Simulation summary

formula; space group; system; functional; remark; computed smallest valence-to-conduction band gap at the same k-point [eV]; observed
Mg3ZnO4; P4/mmm; -4.5% uniaxial strain along [001]; HSE06@PBE; -; 5.899; -
orthorhombic ordered Ga0.5Al0.5N; Pmc21; on the lattice of InAlN2; HSE06@PBE; -; 3.021; -
tetragonal NaBiF2Cl2; P4mm; -; PBE0; -; 4.581; -
galena (PbS); -; +3.6% shear strain between [001] and [110]; HSE06@PBE; -; 0.829; unstrained PbS (rocksalt, Fm-3m): smallest direct gap = 0.41 eV (300 K, direct)
Ge4N4OS; Cm; -3% biaxial strain in the (001) plane, other dimensions held; vdW-DF-cx; -; 3.115; -
monoclinic SnSi2O6; C2/c; -0.5% biaxial strain in the (100) plane; DFT-PBEsol; -; 3.301; -
monoclinic Al6Se7; P21/m; on the lattice of In6Se7; DFT (r2SCAN); -; 0.744; -
rhombohedral Sc5Al2N7; R-3m; on the lattice of Sc5Ga2N7; DFT-PBE; -; 1.378; -
Sn3PbS2Se2; -; nanosheet, +1.5% biaxial strain in its plane; optB88-vdW; -; 1.331; -
rhombohedral Cs2SnBr3I3; R3m; +2% biaxial strain in the (11-20) plane; GLLB-SC; -; 1.588; unstrained Cs2SnBr3I3 (cubic, Fm-3m): band gap = 1.43 eV
cubic KPbCl3; -; -; PBE0@PBE; -; 3.461; -
orthorhombic GaN; Fmm2; at 1.5 GPa; rVV10; doubtful; 1.495; GaN (wurtzite, P63mc) at ambient pressure: band gap = 3.4 eV (at Γ)
monoclinic B2Al2N3P; Pm; -; GW (G₀W₀@PBE); -; 2.732; -
trigonal ordered Mg0.5Cd0.5Te; P3m1; +0.75% biaxial strain in the (0001) plane; WC; -; 1.246; -
rhombohedral Pb6ZnTe7; R-3m; -; hybrid DFT (HSE06); -; 0.899; -
trigonal ordered MoS0.75Se1.25; P3m1; P3m1 order with 15% unlike pairs; PBE+D3(BJ); -; 1.116; -
orthorhombic GaAl2As3; Imm2; -; DFT (LDA); -; 0.994; -
monoclinic ordered Ge0.5Si0.5O2; C2; at 3 GPa; DFT (r2SCAN); -; 5.050; -
triclinic NaH2Sb3O9; P-1; -; HSE06@PBE; -; 3.668; -
monoclinic YNbO4; P21; +2.25% uniaxial strain along [001]; DFT (r2SCAN); -; 3.462; unstrained YNbO4 (C2/c): optical gap = 4.3 eV (luminescence excitation spectrum)
rhombohedral Pb5SSe2Te2; R3m; -1.2% biaxial strain in the (0001) plane; LAK; -; 1.000; -
In4Ga2Se5S; -; nanosheet, -0.75% biaxial strain in its plane; PBE0@PBE; -; 3.474; -
monoclinic SnGeSi2O8; P2/m; -1.2% biaxial strain in the (001) plane; HSE06@PBE; -; 4.208; -
monoclinic GeSiN2O; Cc; +1% biaxial strain in the (100) plane; DFT (LDA); -; 3.618; -